{"compound": "monoclinic Ag2In3La2", "space_group": "C2/m, monoclinic", "method": "DFT (r2SCAN)", "interband ε2 at 0.5 eV": 66, "interband ε2 at 0.75 eV": 49, "interband ε2 at 1 eV": 37, "interband ε2 at 1.25 eV": 31, "interband ε2 at 1.5 eV": 24, "interband ε2 at 2 eV": 20}
{"compound": "Y2In3Ga2", "space_group": "Cmmm", "method": "DFT (r2SCAN)", "interband ε2 at 0.5 eV": 56, "interband ε2 at 0.75 eV": 36, "interband ε2 at 1 eV": 38, "interband ε2 at 1.25 eV": 39, "interband ε2 at 1.5 eV": 31, "interband ε2 at 2 eV": 22}